Calculated properties

crystal  space group  functional  cell volume per atom [A^3/atom]
ordered Ti0.5Hf0.5Si2  F222  PET-OMAD-S (machine-learned potential)  14.9